transition-state theory on rev-vdW-DF2//r²SCAN+rVV10 predicts that the reaction [C2H3O2]* + CoCp(CO)2 → [C2H3O2]Co(C5H5)(CO)* + CO (CoCp(CO)2 = dicarbonyl(cyclopentadienyl)cobalt) at a full inhibitor layer of acetic acid (bound by AcOH + OH* → C2H3O2* + H2O; 0.7 per nm²) on methylated amorphous SiO$_2$ as a model for SiOCH, with 2.8 Si–CH$_3$ nm⁻² and 1.4 OH nm⁻² (1.45 nm² periodic slab, gas held at 10 Pa) (remark: not checked against measurements; one patch of a glass that a learned potential made; the slab may have a lower form; with estimated vibrations) has a log10 of the net rate per site in s⁻¹ at 150 °C, ignoring competing reactions of -20.5, a log10 of the net rate per site in s⁻¹ at 250 °C, ignoring competing reactions of -16.8 and a log10 of the net rate per site in s⁻¹ at 350 °C, ignoring competing reactions of -14.2.
r²SCAN+rVV10 predicts that the reaction RuCpEt(CO)2 → Ru(C5H5)Et(CO)* + CO* (RuCpEt(CO)2 = dicarbonyl(cyclopentadienyl)(ethyl)ruthenium) at a full inhibitor layer of acetylacetone (enol) (bound by Hacac → C5H7O2* + ½ H2; 3.4 per nm²), less one molecule per cell, on bare TiN(100) (1.78 nm² cell) (remark: not checked against measurements; an unconfirmed saddle) has a transition-state energy referenced to the reactants at infinite separation of 1.47 eV and an E$_{TS}$(inhibited) − E$_{TS}$(uninhibited), each at its best site of 2.09 eV.
r²SCAN+rVV10 predicts that the reaction Mo(CO)6 → MoC6O6* (in which its C bonds to the surface's O) on bare a-HfO$_2$ (1.19 nm² supercell) (remark: one patch of a glass that a learned potential made) has a product-state length of the newly formed C–O bond of 1.36 Å.
transition-state theory on optB88-vdW//r²SCAN+rVV10 predicts that the reaction Ru(tmm)(CO)3 → Ru(tmm)(CO)2* + CO (Ru(tmm)(CO)3 = tricarbonyl(trimethylenemethane)ruthenium) on β-Si3N4(0001) with 6.0 Si-H and 6.0 NH per nm² (1.50 nm² cell, gas at 10 Pa) (remark: r2SCAN+rVV10 missed its lab check on sticking probabilities; from a constrained structure, not a true saddle; with estimated vibrations) has a log10 of the net rate per site in s⁻¹ at 150 °C, ignoring competing reactions of -14.0, a log10 of the net rate per site in s⁻¹ at 250 °C, ignoring competing reactions of -11.6, a log10 of the net rate per site in s⁻¹ at 350 °C, ignoring competing reactions of -10.0 and a log10 of the net rate per site in s⁻¹ at 450 °C, ignoring competing reactions of -8.8.
transition-state theory on r²SCAN+rVV10 gives the reaction Si-H* + Hf(MeCp)2Me(OMe) → Si-Hf(MeCp)2(OMe)* + CH4 (Hf(MeCp)2Me(OMe) = methoxo(methyl)bis(methylcyclopentadienyl)hafnium) on (2×1)-reconstructed Si(100) with each dimer capped by one NH$_2$ and one H (NH$_2$ groups all on the same side of the row) (1.18 nm² periodic slab, gas held at 10 Pa) (remark: this method missed its lab check on sticking probabilities; crowded by its periodic images; with estimated vibrations) a log10 of the net rate per site in s⁻¹ at 150 °C, ignoring competing reactions of -13.1, a log10 of the net rate per site in s⁻¹ at 250 °C, ignoring competing reactions of -11.4, a log10 of the net rate per site in s⁻¹ at 350 °C, ignoring competing reactions of -10.2 and a log10 of the net rate per site in s⁻¹ at 450 °C, ignoring competing reactions of -9.3.
transition-state theory on optB88-vdW//r²SCAN+rVV10 gives the reaction MoF6 → MoF5* + F* at a full inhibitor layer of ethanol (bound by EtOH → C2H5O* + ½ H2; 6.7 per nm²), less one molecule per cell, on bare W(110) surface (1.48 nm² periodic slab, gas held at 10 Pa) (remark: not checked against measurements; each molecule is taken to wait as the bound ion; from a constrained structure, not a true saddle; the adsorbed precursor is ionized, so this holds only at about one per cell; the inhibitors move aside, over an unknown barrier; the reference layer relaxed to a lower form; the top may be a constrained point on the way into the layer; with estimated vibrations) a log10 of the net rate per site in s⁻¹ at 250 °C, ignoring competing reactions of -0.4, a log10 of the net rate per site in s⁻¹ at 400 °C, ignoring competing reactions of -0.6 and a log10 of the net rate per site in s⁻¹ at 550 °C, ignoring competing reactions of -1.7.
transition-state theory on optB88-vdW//r²SCAN+rVV10 predicts that the reaction Ru(EtCp)2 → C14H17Ru* + H* (by C-H scission, and then H2O leaves to the gas; Ru(EtCp)2 = bis(ethylcyclopentadienyl)ruthenium) at a full inhibitor layer of pyridine (bound by pyridine → pyridine*; 1.9 per nm²), less one molecule per cell, on amorphous RuO$_2$ film on Ru(0001) bearing 3.8 OH/nm² (model of the native oxide on Ru) (1.57 nm² periodic slab, gas held at 10 Pa) (remark: not checked against measurements; a higher saddle may lie on the way; an unconfirmed saddle; its electronic state is in doubt; one patch of a glass that a learned potential made; with estimated vibrations) has a log10 of the net rate per site in s⁻¹ at 150 °C, ignoring competing reactions of -6.9, a log10 of the net rate per site in s⁻¹ at 250 °C, ignoring competing reactions of -3.1 and a log10 of the net rate per site in s⁻¹ at 350 °C, ignoring competing reactions of -2.0.
transition-state theory on optB88-vdW//r²SCAN+rVV10 gives the reaction Ru(tmm)(CO)3 → C7H5O3Ru* + H* (by C-H scission; Ru(tmm)(CO)3 = tricarbonyl(trimethylenemethane)ruthenium) at a full inhibitor layer of imidazole (bound by imidazole → C3H3N2* + ½ H2; 4.4 per nm²) on bare Ru(0001) (1.57 nm² cell, gas at 10 Pa) (remark: not checked against measurements; assumes that the H is carried off; from a constrained structure, not a true saddle; the inhibitors move aside, over an unknown barrier; the top may be a constrained point on the way into the layer; with estimated vibrations) a log10 of the net rate per site in s⁻¹ at 150 °C, ignoring competing reactions of -6.6, a log10 of the net rate per site in s⁻¹ at 250 °C, ignoring competing reactions of -5.6 and a log10 of the net rate per site in s⁻¹ at 350 °C, ignoring competing reactions of -4.8.
transition-state theory on r²SCAN+rVV10 predicts that the reaction Ru(PhEt)(Et-chd) → Ru(Et-chd)* + PhEt* (Ru(PhEt)(Et-chd) = (1-ethyl-1,4-cyclohexadiene)(ethylbenzene)ruthenium) at a full inhibitor layer of acetylacetone (enol) (bound by Hacac → C5H7O2* + ½ H2; 2.7 per nm²), less one molecule per cell, on bare Cu(111) surface (1.48 nm² periodic slab, gas held at 10 Pa) (remark: not checked against measurements; a by-product's leaving isn't counted; from a constrained structure, not a true saddle; the inhibitors move aside, over an unknown barrier; the product can fall back, so it assumes a further step that takes 1 s; with estimated vibrations) has a log10 of the net rate per site in s⁻¹ at 150 °C, ignoring competing reactions of -2.1, a log10 of the net rate per site in s⁻¹ at 250 °C, ignoring competing reactions of -4.1 and a log10 of the net rate per site in s⁻¹ at 350 °C, ignoring competing reactions of -5.4.
transition-state theory on rev-vdW-DF2//r²SCAN+rVV10 predicts that the reaction Si-H* + SiH3Cl → Si-SiH3* + HCl on Si$_{0.5}$Ge$_{0.5}$(100)-(2×1):H (1 H per dimer atom) (1.22 nm² periodic slab, gas held at 10 Pa) (remark: this method missed its lab check on sticking probabilities; one random arrangement of the alloy; with estimated vibrations) has a log10 of the surface reaction rate constant relative to the adsorbed state, k in s⁻¹, T = 250 °C of -3.1.
transition-state theory on optB88-vdW//r²SCAN+rVV10 predicts that the reaction Ru(EtCp)2 → C14H17Ru* + H* (by C-H scission, and then H2O leaves to the gas; Ru(EtCp)2 = bis(ethylcyclopentadienyl)ruthenium) at a full inhibitor layer of 3-hexyne (bound by hexyne + H* → C6H11*; 2.8 per nm²) on OH-covered wurtzite CoO(0001) (5.7 bridging OH/nm²) as a model for the native oxide on Co (1.40 nm² periodic slab, gas held at 10 Pa) (remark: not checked against measurements; from a constrained structure, not a true saddle; the highest top is that of the by-product's leaving; the true top may be higher; this method nearly closes the oxide's gap; with estimated vibrations) has an Arrhenius parameter E$_a$ for the rate constant from the adsorbed state at 250 °C of 2.60 eV, a log10 of the surface reaction rate constant relative to the adsorbed state, k in s⁻¹, T = 250 °C of -11.9 and a log10 of the fraction of impinging molecules that react at 250 °C of -22.9.
rev-vdW-DF2//r²SCAN+rVV10 predicts that the reaction O-H* + Ru(EtCp)2 → O-Ru(EtCp)* + EtCpH (Ru(EtCp)2 = bis(ethylcyclopentadienyl)ruthenium) at a full inhibitor layer of butanethiol (bound by BuSH + OH* → C4H9S* + H2O; 4.1 per nm²), less one molecule per cell, on native oxide of molybdenum, modeled as amorphous MoO$_3$ with 4.1 OH per nm² (1.46 nm² supercell) (remark: not checked against measurements; one patch of a glass that a learned potential made; other bonds change too) has an overall energy change of reaction from isolated reactants to isolated products of 0.27 eV.
transition-state theory on optB88-vdW//r²SCAN+rVV10 predicts that the reaction [C4H9S]* + Hf(NMe2)4 → NMe2* + [C4H9S]Hf(NMe2)3 (Hf(NMe2)4 = tetrakis(dimethylamido)hafnium) at a full inhibitor layer of butanethiol (bound by BuSH → C4H9S* + ½ H2; 7.0 per nm²) on bare Rh(111) surface (0.99 nm² periodic slab, gas held at 10 Pa) (remark: not checked against measurements; a surface atom is drawn up, over an unknown barrier; an inhibitor lifts off the surface, over an unknown barrier; from a constrained structure, not a true saddle; its electronic state is in doubt; r2SCAN+rVV10's magnetism here may be an artefact; the final products' energy is unknown; with estimated vibrations) has a log10 of the net rate per site in s⁻¹ at 150 °C, ignoring competing reactions of -38.5, a log10 of the net rate per site in s⁻¹ at 250 °C, ignoring competing reactions of -32.4 and a log10 of the net rate per site in s⁻¹ at 350 °C, ignoring competing reactions of -28.3.
transition-state theory on rev-vdW-DF2//r²SCAN+rVV10 predicts that the reaction Mo(NMe2)3* + H2 → MoH(NMe2)2* + HNMe2 (with further changes of bonds) on hydroxylated monoclinic ZrO2(-111), with 4.5 bridging OH per nm², carrying the product of O-H* + Mo(NMe2)4 → O-Mo(NMe2)3* + HNMe2 (1.33 nm² periodic slab, gas held at 10 Pa) (remark: not checked against measurements; a barrierless path may exist; a bond of the adsorbed molecule is much longer than in the gas; a structure isn't fully relaxed; includes a rearrangement of the surface; other bonds change too; the precursor's own reaction is doubtful) has a log10 of the net rate per site in s⁻¹ at 150 °C, ignoring competing reactions of -8.2, a log10 of the net rate per site in s⁻¹ at 250 °C, ignoring competing reactions of -6.2, a log10 of the net rate per site in s⁻¹ at 350 °C, ignoring competing reactions of -4.8 and a log10 of the net rate per site in s⁻¹ at 450 °C, ignoring competing reactions of -3.9.